Computed values

MgNaAgSnS4 [I-4] | vdW-DF-cx (remark: doubtful) | hole effective mass (harmonic mean over directions) 0.784 m₀
monoclinic Cu2RbSc3O6 [C2/m] | DFT (PBEsol) (remark: doubtful: it relaxed to a cell whose proportions differ from the given one's by over 8%) | me* 0.67 m₀
orthorhombic Sn3CdRh2 [Fmmm] | HSE06 hybrid DFT | lowest Γ-point phonon frequency excluding acoustic modes (imaginary reported as negative) -77.31 cm-1
HfZr2Pt3Zn3 [Amm2] | HSE06 hybrid DFT | formation energy from the elements -0.93 eV/atom
tetragonal Zn5GaAg [P4/mmm] | rev-vdW-DF2 (remark: doubtful: it includes the strain energy of another functional's geometry) | formation energy from the elements 0.08 eV/atom
Ir3In [I4/mmm] | DFT (PBEsol) | D(E) averaged from about 0.2 eV below to about 0.2 eV above EF 0.624 states/eV per atom | average electron speed at the Fermi level 2.634 10⁵ m/s | Voigt–Reuss–Hill shear modulus 126.6 GPa | Hill-averaged Young's modulus 330.3 GPa | elastic stiffness constant C11 409.4 GPa | elastic stiffness constant C12 216.1 GPa
tetragonal Rh3Zr2Mg [P4/mmm] | r2SCAN meta-GGA | mean atomic volume 16.9 Å³ per atom
Pb2Ge3 [Imma] | PET-OMAD-S (machine-learned potential) | Voigt–Reuss–Hill shear modulus 15.35 GPa | Hill-averaged Young's modulus 41.21 GPa | Poisson's ratio νH in the Hill approximation 0.342 | longitudinal sound speed in the polycrystalline material 3.011 km/s | vt (polycrystal) 1.475 km/s | θD^el 159.2 K
tetragonal Ga4CO4 [I-4], ε_[110] = +0.5%, uniaxial | r2SCAN+D3(BJ) | average high-frequency dielectric constant 4.090 | static refractive index n(0) averaged over directions 2.022
Hf2Ti2O [P4/mmm], on the lattice of Hf2Zr2O | MACE-MPA-0 (machine-learned potential) (remark: without LO-TO splitting) | highest-frequency Γ mode without LO–TO splitting 355 cm-1
pyrite-type PtP2 [Pa-3] | HSE06 hybrid DFT | calculated minimum vertical band gap 2.196 eV
cubic PtWTaTi [F-43m] | DFT (PBEsol) | elastic stiffness constant C44 104.6 GPa | directionally averaged bare plasma frequency 4.937 eV | directionally averaged resistivity–mean free path product 8.540 10⁻¹⁶ Ω m² | Poisson's ratio νH in the Hill approximation 0.333 | longitudinal sound speed in the polycrystalline material 4.748 km/s | vt (polycrystal) 2.377 km/s